First-principles data

* OH-terminated amorphous InGaZnO4 (6.9 OH nm⁻²), N atom (in C3H10NOSn; bonded to 2 C and Sn, and to Ga of the surface) of the adsorbed product of the step O-SnMe(NMe2)2* + H2O → O-SnMe(NMe2)(OH)* + HNMe2 (earlier: SnMe(NMe2)3 binds at O-H and loses NMe2 as HNMe2), adsorbed at an areal density of 0.86/nm²: PBEsol ΔSCF on r2SCAN+rVV10 geometries (remark: its lab check passed, but had no case like this; one small patch, and a learned potential made the glass; the surface is metastable, as it has a lower form; the product may have lower forms) core-level N 1s binding energy (from the vacuum level of the adsorbate-free surface, calibrated to one measured line) 404.03 eV
* clean GaAs(110) slab, N atom (in N2, which has no bond to the surface; bonded to N; one of 2 alike) of reacted N2O (split into N2 (with no bond to the surface) and O (on Ga)), adsorbed at an areal density of 0.74/nm²: HSE06 ΔSCF on r2SCAN+rVV10 geometries (remark: its lab check passed, but had no case like this; other products may be lower; less sure, as electrons probably drifted into a level that the hole pulls down; a charge-transfer final state, so the main line may lie higher) core-level N 1s binding energy (from the vacuum level of the adsorbate-free surface, calibrated to one measured line) 406.72 eV
* clean AlN(10-10) slab, N atom (in C2H6N; bonded to 2 C, and to Al of the surface) of reacted W(NtBu)2(NMe2)2 (split into C10H24N3W (on Al and N) and C2H6N (on Al)), adsorbed at an areal density of 0.59/nm²: PBEsol ΔSCF on r2SCAN+rVV10 geometries (remark: its lab check passed, but had no case like this; other products may be lower) core-level N 1s binding energy (from the vacuum level of the adsorbate-free surface, calibrated to one measured line) 402.62 eV, core-level N 1s binding-energy shift (relative to the substrate's own line) 1.27 eV
* bare β-Si3N4 (0001) surface, surface N atom (bonded to 2 Si, and to W of the adsorbate; 0.3 Å below the adsorbate-free surface's top heavy atom; one of 2 alike) beside the adsorbed product of the step WF5* → WF4* + F* (earlier: WF6 dissociates at its bond to F), adsorbed at an areal density of 0.67/nm²: HSE06 ΔSCF on r2SCAN+rVV10 geometries (remark: its lab check passed, but had no case like this; the surface is metastable, as it has a lower form; the product may have lower forms; less sure, as electrons probably drifted into a level that the hole pulls down) core-level N 1s binding energy (from the vacuum level of the adsorbate-free surface, calibrated to one measured line) 403.37 eV, core-level N 1s binding-energy shift (relative to the substrate's own line) 0.71 eV
* monoclinic HfO2 (-111) surface after fluorination (18.3 × 10¹⁴ F atoms/cm²), N atom (bonded to 3 Si) of intact adsorbed trisilylamine, adsorbed at an areal density of 0.76/nm²: r2SCAN ΔSCF on r2SCAN+rVV10 geometries (remark: its lab check passed, but had no case like this; the surface is metastable, as it has a lower form; a bond of the surface opens) core-level N 1s binding energy (from the vacuum level of the adsorbate-free surface, calibrated to one measured line) 403.71 eV
* amorphous Si2N2O with 1.7 NH2, 3.4 OH and 3.4 NH per nm², surface N atom (bonded to 2 H and 2 Si; donating an H bond to N, donating an H bond to O, donating an H bond to S; 2.1 Å below the adsorbate-free surface's top heavy atom) beside reacted MeSO3H (split into CH3O3S (with no bond to the surface) and H (on N)), coverage 0.85 per nm²: HSE06 ΔSCF on r2SCAN+rVV10 geometries (remark: its lab check passed, but had no case like this; one small patch, and a learned potential made the glass; the surface is metastable, as it has a lower form; other products may be lower) core-level N 1s binding energy (from the vacuum level of the adsorbate-free surface, calibrated to one measured line) 404.40 eV, core-level N 1s binding-energy shift (relative to the substrate's own line) 2.14 eV
* clean Ge(100)-p(2×2) surface with asymmetric dimers, N atom (in C2H6N; bonded to 2 C, and to Ge of the surface) of reacted Ta(NMe2)5 (split into C8H24N4Ta (on Ge) and C2H6N (on Ge)), adsorbed at an areal density of 0.78/nm²: r2SCAN ΔSCF on r2SCAN+rVV10 geometries (remark: its lab check passed, but had no case like this; other products may be lower) core-level N 1s binding energy (from the vacuum level of the adsorbate-free surface, calibrated to one measured line) 402.53 eV
* amorphous SiO2 with 4.1 OH per nm², N atom (in a molecule with no bond to the surface; bonded to H and 2 C; accepting an H bond from O) of intact adsorbed HNEt2, coverage 0.69 per nm²: PBEsol ΔSCF on r2SCAN+rVV10 geometries (remark: its lab check passed, but had no case like this; one small patch, and a learned potential made the glass; the surface is metastable, as it has a lower form; at best metastable, as a reacted form is lower) core-level N 1s binding energy (from the vacuum level of the adsorbate-free surface, calibrated to one measured line) 405.15 eV
* pristine tantalum (110) substrate, N atom (in H3N2; bonded to 2 H and N, and to Ta of the surface) of the adsorbed product of the step N2H4 → NHNH2* + H* (N2H4 dissociates at a bond to H), adsorbed at an areal density of 0.81/nm²: r2SCAN ΔSCF on r2SCAN+rVV10 geometries (remark: the product may have lower forms) core-level N 1s binding energy (from the Fermi level, calibrated to one measured line) 400.50 eV
* clean TiN(100) slab, N atom (in C4H12NSi; bonded to 2 C and Si, and to Ti of the surface) of the adsorbed product of the step SiH2(NEt2)2 → SiH2(NEt2)* + NEt2*, adsorbed at an areal density of 0.86/nm²: PBEsol ΔSCF on r2SCAN+rVV10 geometries (remark: its lab check passed, but had no case like this; the program warned about the relaxation's electronic state; the product may have lower forms; the hole is probably overscreened in this small cell) core-level N 1s binding energy (from the Fermi level, calibrated to one measured line) 400.00 eV, core-level N 1s binding-energy shift (relative to the substrate's own line) 2.57 eV
* bare C54-TiSi2(001), N atom (bonded to C and W, and to Ti of the surface) of intact adsorbed W(NtBu)2(NMe2)2, coverage 0.64 per nm²: r2SCAN ΔSCF on r2SCAN+rVV10 geometries (remark: its lab check passed, but had no case like this; the thin slab distorts; the surface is metastable, as it has a lower form; partly dissociated, with a bond stretched by over 18%; a bond of the surface opens) core-level N 1s binding energy (from the Fermi level, calibrated to one measured line) 396.35 eV
* bare Rh(111), N atom (bonded to 2 H and C, and to Rh of the surface) of intact adsorbed tBuNH2, coverage 1.01 per nm²: RPBE ΔSCF on r2SCAN+rVV10 geometries (remark: its lab check passed, but had no case like this) core-level N 1s binding energy (from the Fermi level, calibrated to one measured line) 399.56 eV
* hydroxylated rutile SnO2(110) with surface densities of 4.7 terminal and 4.7 bridging OH per nm², N atom (in H3N2; bonded to H and N, and to Sn of the surface; accepting 2 H bonds from O) of the adsorbed product of the step OH* + N2H4 → NHNH2* + H2O, adsorbed at an areal density of 0.78/nm²: r2SCAN ΔSCF on r2SCAN+rVV10 geometries (remark: its lab check passed, but had no case like this; the product may have lower forms) core-level N 1s binding energy (from the vacuum level of the adsorbate-free surface, calibrated to one measured line) 404.08 eV
* bare β-Ga2O3 (010) surface, N atom (in H8NSi3; bonded to 3 Si, and to Ga of the surface) of reacted trisilylamine (split into H8NSi3 (on Ga and O) and H (on Ga)), adsorbed at an areal density of 0.73/nm²: HSE06 ΔSCF on r2SCAN+rVV10 geometries (remark: its lab check passed, but had no case like this; the surface is metastable, as it has a lower form; other products may be lower) core-level N 1s binding energy (from the vacuum level of the adsorbate-free surface, calibrated to one measured line) 405.07 eV
* OH- and H-passivated Si(100)-2×1 (one of each per dimer, OH lining one side of the row and H the other), N atom (in a molecule with no bond to the surface; bonded to 2 H and N; accepting an H bond from O; one of 2 alike) of intact adsorbed N2H4, adsorbed at an areal density of 0.85/nm²: r2SCAN ΔSCF on r2SCAN+rVV10 geometries (remark: the surface is metastable, as it has a lower form) core-level N 1s binding energy (from the vacuum level of the adsorbate-free surface, calibrated to one measured line) 405.61 eV
* clean, distorted cubic TaN(100) surface, N atom (bonded to 2 C and Si, and to Ta of the surface; one of 2 alike) of intact adsorbed SiH(NMe2)3, adsorbed at an areal density of 0.65/nm²: RPBE ΔSCF on r2SCAN+rVV10 geometries (remark: its lab check passed, but had no case like this; the thin slab distorts; the surface is metastable, as it has a lower form; the slab is probably too thin, so it may be 0.4 eV off; the hole is probably overscreened in this small cell) core-level N 1s binding energy (from the Fermi level, calibrated to one measured line) 399.51 eV, core-level N 1s binding-energy shift (relative to the substrate's own line) 1.06 eV